Computed values

a 4-atom W cluster on α-cristobalite SiO2(101) with 4.9 Si-CH3 per nm², lowest form found, unreacted with the surface
functional: rev-vdW-DF2
remark: the same calculation in r2SCAN+rVV10 missed its lab check; rests on an intact structure that is metastable against reacting with the surface
energy gain per atom on clustering of isolated adatoms (positive if clustering is favorable): 4.09 eV
adatom detachment energy (one atom, final state an isolated adatom): 5.69 eV

Fe_3 on clean monoclinic HfO<sub>2</sub>(-111), lowest-energy structure found, unreacted with the surface
functional: r2SCAN+rVV10
remark: this method missed its lab check; rests on an intact structure that is metastable against reacting with the surface
energy gain per atom on clustering of isolated adatoms (positive if clustering is favorable): 0.81 eV
adatom detachment energy (one atom, final state an isolated adatom): 1.39 eV

adsorbed silver cluster of 6 atoms on the clean Ti-terminated TiN(111) surface, lowest-energy structure found, unreacted with the surface
functional: GGA-PBEsol
remark: the same calculation in r2SCAN+rVV10 missed its lab check; a larger cell may hold a lower, longer shape; the slab's magnetism may be an artefact
energy gain per atom on clustering of isolated adatoms (positive if clustering is favorable): 0.17 eV
adatom detachment energy (one atom, final state an isolated adatom): 0.25 eV
ΔE per atom relative to bulk metal: -0.35 eV
E<sub>bind</sub> per atom, free-atom reference (positive = stable): 3.44 eV
E<sub>frag</sub> (4 + 2 atoms, fragments adsorbed): 0.36 eV
E<sub>frag</sub> (3 + 3 atoms, fragments adsorbed): 0.32 eV

Ta(110)-supported Bi4 cluster, lowest-energy structure found, unreacted with the surface
functional: GGA-PBEsol
remark: the same calculation in r2SCAN+rVV10 missed its lab check
energy gain per atom on clustering of isolated adatoms (positive if clustering is favorable): 0.08 eV
adatom detachment energy (one atom, final state an isolated adatom): 0.09 eV
E<sub>bind</sub> per atom, free-atom reference (positive = stable): 4.50 eV
E<sub>frag</sub> (2 + 2 atoms, fragments adsorbed): 0.11 eV

Cu_6 on single-layer WS<sub>2</sub>, lowest-energy structure found, unreacted with the surface
functional: HSE06+D3(BJ)//r2SCAN+rVV10
remark: the same calculation in r2SCAN+rVV10 missed its lab check
energy gain per atom on clustering of isolated adatoms (positive if clustering is favorable): 1.15 eV
E<sub>bind</sub> per atom, free-atom reference (positive = stable): 2.24 eV
E<sub>frag</sub> (4 + 2 atoms, fragments adsorbed): 2.36 eV

a 5-atom Cu cluster on θ-TaN(0001), with a full layer of NH in the places of the next N, lowest form found, unreacted with the surface
functional: GGA-PBEsol
remark: the same calculation in r2SCAN+rVV10 missed its lab check; an idealized termination
energy gain per atom on clustering of isolated adatoms (positive if clustering is favorable): 0.44 eV
adatom detachment energy (one atom, final state an isolated adatom): 0.68 eV
ΔE per atom relative to bulk metal: 1.62 eV
E<sub>bind</sub> per atom, free-atom reference (positive = stable): 2.46 eV
E<sub>frag</sub> (3 + 2 atoms, fragments adsorbed): 1.21 eV

Co_2 on single-layer WSe<sub>2</sub>, lowest-energy structure found, unreacted with the surface
functional: HSE06+D3(BJ)//r2SCAN+rVV10
remark: the same calculation in r2SCAN+rVV10 missed its lab check; rests on an intact structure that is metastable against reacting with the surface
energy gain per atom on clustering of isolated adatoms (positive if clustering is favorable): 0.52 eV
adatom detachment energy (one atom, final state an isolated adatom): 1.05 eV
E<sub>bind</sub> per atom, free-atom reference (positive = stable): 1.40 eV

Ru_3 on clean α-MoO<sub>3</sub>(010), lowest-energy structure found, unreacted with the surface
functional: r2SCAN+rVV10
remark: this method missed its lab check
energy gain per atom on clustering of isolated adatoms (positive if clustering is favorable): 0.67 eV
ΔE per atom relative to bulk metal: 2.21 eV
E<sub>bind</sub> per atom, free-atom reference (positive = stable): 4.46 eV

adsorbed rhodium cluster of 3 atoms on clean TiC(100), lowest-energy structure found, unreacted with the surface
functional: RPBE
remark: the same calculation in r2SCAN+rVV10 missed its lab check; rests on an intact structure that is metastable against reacting with the surface
energy gain per atom on clustering of isolated adatoms (positive if clustering is favorable): 0.46 eV
adatom detachment energy (one atom, final state an isolated adatom): 0.65 eV
ΔE per atom relative to bulk metal: 0.89 eV
E<sub>bind</sub> per atom, free-atom reference (positive = stable): 4.10 eV

Pt_3/4H-SiC(0001) with each topmost Si atom capped by one H, putative ground state, reactive adsorption included
functional: r2SCAN+rVV10
remark: this method missed its lab check; it reacts with the surface, and a lower structure may well be missing
energy gain per atom on clustering of isolated adatoms (positive if clustering is favorable): 0.84 eV
ΔE per atom relative to bulk metal: 1.00 eV
E<sub>bind</sub> per atom, free-atom reference (positive = stable): 5.11 eV

Ag_6 on clean Ge(100)-p(2×2) with buckled dimers, lowest-energy structure found, unreacted with the surface
functional: r2SCAN+rVV10
remark: this method missed its lab check; may include a change of the surface itself
energy gain per atom on clustering of isolated adatoms (positive if clustering is favorable): 0.40 eV

Ir_2 adsorbed on pristine rutile TiO<sub>2</sub>(110), lowest-energy structure found, unreacted with the surface
functional: HSE06+D3(BJ)//r2SCAN+rVV10
remark: the same calculation in r2SCAN+rVV10 missed its lab check; depends on the slab's thickness
energy gain per atom on clustering of isolated adatoms (positive if clustering is favorable): 1.31 eV
adatom detachment energy (one atom, final state an isolated adatom): 2.63 eV
E<sub>bind</sub> per atom, free-atom reference (positive = stable): 3.73 eV

adsorbed aluminum cluster of 6 atoms on clean ZrN(100), lowest-energy structure found, unreacted with the surface
functional: RPBE
remark: the same calculation in r2SCAN+rVV10 missed its lab check
energy gain per atom on clustering of isolated adatoms (positive if clustering is favorable): 0.28 eV
ΔE per atom relative to bulk metal: 0.19 eV
E<sub>bind</sub> per atom, free-atom reference (positive = stable): 2.97 eV
E<sub>frag</sub> (4 + 2 atoms, fragments adsorbed): -0.10 eV
E<sub>frag</sub> (3 + 3 atoms, fragments adsorbed): 0.25 eV

a 2-atom Bi cluster on Ti(0001), lowest form found, unreacted with the surface
functional: RPBE
remark: the same calculation in r2SCAN+rVV10 missed its lab check; the slab's magnetism may be an artefact
energy gain per atom on clustering of isolated adatoms (positive if clustering is favorable): 0.02 eV
adatom detachment energy (one atom, final state an isolated adatom): 0.04 eV
E<sub>bind</sub> per atom, free-atom reference (positive = stable): 3.62 eV

adsorbed copper cluster of 3 atoms on clean GaAs(110), lowest-energy structure found, unreacted with the surface
functional: r2SCAN+rVV10
remark: this method missed its lab check
energy gain per atom on clustering of isolated adatoms (positive if clustering is favorable): 0.50 eV
ΔE per atom relative to bulk metal: 1.17 eV
E<sub>bind</sub> per atom, free-atom reference (positive = stable): 2.97 eV

adsorbed zinc cluster of 6 atoms on clean AlN(10-10), lowest-energy structure found, unreacted with the surface
functional: r2SCAN+rVV10
remark: this method missed its lab check; a larger cell may hold a lower, longer shape
energy gain per atom on clustering of isolated adatoms (positive if clustering is favorable): 0.21 eV
adatom detachment energy (one atom, final state an isolated adatom): 0.00 eV
ΔE per atom relative to bulk metal: 0.40 eV
E<sub>bind</sub> per atom, free-atom reference (positive = stable): 1.29 eV
E<sub>frag</sub> (4 + 2 atoms, fragments adsorbed): 0.94 eV
E<sub>frag</sub> (3 + 3 atoms, fragments adsorbed): 0.97 eV

adsorbed rhodium cluster of 6 atoms on clean GaN(10-10), lowest-energy structure found, unreacted with the surface
functional: r2SCAN+rVV10
remark: this method missed its lab check; a larger cell may hold a lower, longer shape; the flat form isn't level
energy gain per atom on clustering of isolated adatoms (positive if clustering is favorable): 1.14 eV
adatom detachment energy (one atom, final state an isolated adatom): 1.48 eV
ΔE per atom relative to bulk metal: 1.50 eV
E<sub>bind</sub> per atom, free-atom reference (positive = stable): 4.28 eV
E<sub>frag</sub> (4 + 2 atoms, fragments adsorbed): 1.94 eV
E<sub>frag</sub> (3 + 3 atoms, fragments adsorbed): 2.14 eV

Ru(0001)-supported Mn6 cluster, lowest-energy structure found, unreacted with the surface
functional: RPBE
remark: the same calculation in r2SCAN+rVV10 missed its lab check; a larger cell may hold a lower, longer shape
energy gain per atom on clustering of isolated adatoms (positive if clustering is favorable): 0.17 eV
adatom detachment energy (one atom, final state an isolated adatom): 0.28 eV
E<sub>bind</sub> per atom, free-atom reference (positive = stable): 3.22 eV
E<sub>frag</sub> (4 + 2 atoms, fragments adsorbed): 0.49 eV
E<sub>frag</sub> (3 + 3 atoms, fragments adsorbed): 0.37 eV

2-atom Ir cluster on β-Si3N4(0001) with 6.0 Si-H and 6.0 NH per nm², putative ground state, reactive adsorption included
functional: GGA-PBEsol
remark: the same calculation in r2SCAN+rVV10 missed its lab check; it reacts with the surface, and a lower structure may well be missing
energy gain per atom on clustering of isolated adatoms (positive if clustering is favorable): 1.26 eV
ΔE per atom relative to bulk metal: 2.45 eV
E<sub>bind</sub> per atom, free-atom reference (positive = stable): 5.93 eV

a 2-atom Ru cluster on bare monoclinic ZrO2(-111), lowest form found, unreacted with the surface
functional: GGA-PBEsol
remark: the same calculation in r2SCAN+rVV10 missed its lab check; rests on an intact structure that is metastable against reacting with the surface
energy gain per atom on clustering of isolated adatoms (positive if clustering is favorable): 0.66 eV
adatom detachment energy (one atom, final state an isolated adatom): 1.32 eV

Cu(111)-supported In4 cluster, lowest-energy structure found, unreacted with the surface
functional: r2SCAN+rVV10
remark: this method missed its lab check
energy gain per atom on clustering of isolated adatoms (positive if clustering is favorable): 0.05 eV
adatom detachment energy (one atom, final state an isolated adatom): 0.12 eV
E<sub>bind</sub> per atom, free-atom reference (positive = stable): 2.98 eV
E<sub>frag</sub> (2 + 2 atoms, fragments adsorbed): 0.22 eV

Al(111)-supported Ag3 cluster, lowest-energy structure found, unreacted with the surface
functional: GGA-PBEsol
remark: the same calculation in r2SCAN+rVV10 missed its lab check
energy gain per atom on clustering of isolated adatoms (positive if clustering is favorable): 0.26 eV
adatom detachment energy (one atom, final state an isolated adatom): 0.46 eV
ΔE per atom relative to bulk metal: 0.33 eV
E<sub>bind</sub> per atom, free-atom reference (positive = stable): 2.76 eV

Cu_3 cluster on Si(100)-(2×1) with F on both dimer atoms, one apiece, putative ground state, reactive adsorption included
functional: GGA-PBEsol
remark: the same calculation in r2SCAN+rVV10 missed its lab check; an atom lies within the surface; includes the cost of raising sunken adatoms to the surface; it reacts with the surface, and a lower structure may well be missing
energy gain per atom on clustering of isolated adatoms (positive if clustering is favorable): 0.24 eV

Mo(110)-supported Rh5 cluster, lowest-energy structure found, unreacted with the surface
functional: RPBE
remark: the same calculation in r2SCAN+rVV10 missed its lab check
energy gain per atom on clustering of isolated adatoms (positive if clustering is favorable): 0.11 eV
adatom detachment energy (one atom, final state an isolated adatom): 0.20 eV
ΔE per atom relative to bulk metal: -0.57 eV
E<sub>bind</sub> per atom, free-atom reference (positive = stable): 5.55 eV
E<sub>frag</sub> (3 + 2 atoms, fragments adsorbed): 0.39 eV

W2 cluster on defective freestanding 1L-MoS<sub>2</sub>, with 1 of every 16 top-face S atoms missing, lowest-energy structure found, unreacted with the surface
functional: rev-vdW-DF2
remark: the same calculation in r2SCAN+rVV10 missed its lab check; each separated part has a vacancy of its own; rests on an intact structure that is metastable against reacting with the surface; the flat form isn't level
energy gain per atom on clustering of isolated adatoms (positive if clustering is favorable): 0.32 eV
adatom detachment energy (one atom, final state an isolated adatom): 0.64 eV

Ir_6 on single-layer MoTe<sub>2</sub>, lowest-energy structure found, unreacted with the surface
functional: GGA-PBEsol
remark: the same calculation in r2SCAN+rVV10 missed its lab check; rests on an intact structure that is metastable against reacting with the surface
energy gain per atom on clustering of isolated adatoms (positive if clustering is favorable): 1.39 eV
adatom detachment energy (one atom, final state an isolated adatom): 1.80 eV
ΔE per atom relative to bulk metal: 2.73 eV
E<sub>bind</sub> per atom, free-atom reference (positive = stable): 5.65 eV
E<sub>frag</sub> (4 + 2 atoms, fragments adsorbed): 3.11 eV
E<sub>frag</sub> (3 + 3 atoms, fragments adsorbed): 3.46 eV

a 5-atom Al cluster on Co(0001), lowest form found, unreacted with the surface
functional: r2SCAN+rVV10
remark: this method missed its lab check; a larger cell may hold a lower, longer shape
energy gain per atom on clustering of isolated adatoms (positive if clustering is favorable): 0.23 eV
adatom detachment energy (one atom, final state an isolated adatom): 0.47 eV
ΔE per atom relative to bulk metal: -0.41 eV
E<sub>bind</sub> per atom, free-atom reference (positive = stable): 4.15 eV
E<sub>frag</sub> (3 + 2 atoms, fragments adsorbed): 0.59 eV

Ir6 cluster on Ir(111), lowest-energy structure found, unreacted with the surface
functional: RPBE
remark: the same calculation in r2SCAN+rVV10 missed its lab check
energy gain per atom on clustering of isolated adatoms (positive if clustering is favorable): 0.87 eV
adatom detachment energy (one atom, final state an isolated adatom): 1.51 eV
ΔE per atom relative to bulk metal: 0.94 eV
E<sub>bind</sub> per atom, free-atom reference (positive = stable): 5.59 eV
E<sub>frag</sub> (3 + 3 atoms, fragments adsorbed): 1.76 eV

a 3-atom Al cluster on bare α-Al2O3(0001), lowest form found, unreacted with the surface
functional: rev-vdW-DF2
remark: the same calculation in r2SCAN+rVV10 missed its lab check
energy gain per atom on clustering of isolated adatoms (positive if clustering is favorable): 0.19 eV
adatom detachment energy (one atom, final state an isolated adatom): 0.59 eV
ΔE per atom relative to bulk metal: 0.53 eV
E<sub>bind</sub> per atom, free-atom reference (positive = stable): 2.81 eV

W(110)-supported Sn2 cluster, lowest-energy structure found, unreacted with the surface
functional: GGA-PBEsol
remark: the same calculation in r2SCAN+rVV10 missed its lab check
energy gain per atom on clustering of isolated adatoms (positive if clustering is favorable): 0.13 eV
adatom detachment energy (one atom, final state an isolated adatom): 0.27 eV

a 2-atom Al cluster on bare WC(0001), ending in W, lowest form found, unreacted with the surface
functional: RPBE
remark: the same calculation in r2SCAN+rVV10 missed its lab check
energy gain per atom on clustering of isolated adatoms (positive if clustering is favorable): 0.43 eV
adatom detachment energy (one atom, final state an isolated adatom): 0.86 eV
ΔE per atom relative to bulk metal: -0.05 eV
E<sub>bind</sub> per atom, free-atom reference (positive = stable): 3.21 eV

a 3-atom Al cluster on bare NiAl(110), lowest form found, unreacted with the surface
functional: RPBE
remark: the same calculation in r2SCAN+rVV10 missed its lab check
energy gain per atom on clustering of isolated adatoms (positive if clustering is favorable): 0.24 eV
adatom detachment energy (one atom, final state an isolated adatom): 0.37 eV
ΔE per atom relative to bulk metal: 0.13 eV
E<sub>bind</sub> per atom, free-atom reference (positive = stable): 3.03 eV